DFT results

r2SCAN+rVV10 predicts that the short-circuited IrO2(100)/Pca2_1-Hf0.5Zr0.5O2(001)/IrO2(100) heterostructure with each electrode terminated by its O plane (8 cation planes thick, ordered alloy, rutile IrO2 strained to fit the film, abrupt single-domain model, polarization counted from cubic fluorite, with 1/2 O added and 1/2 H added for each outermost cation at its top interface, polarized toward the top interface, planes counted from the interface that the polarization points away from) (remark: not checked against measurements) has an out-of-plane polar offset Δz(cation–anion) at cation plane 2 of 0.26 Å, an out-of-plane polar offset Δz(cation–anion) at cation plane 3 of 0.29 Å, an out-of-plane polar offset Δz(cation–anion) at cation plane 4 of 0.29 Å, an out-of-plane polar offset Δz(cation–anion) at cation plane 5 of 0.30 Å, an out-of-plane polar offset Δz(cation–anion) at cation plane 6 of 0.31 Å and an out-of-plane polar offset Δz(cation–anion) at cation plane 7 of 0.30 Å.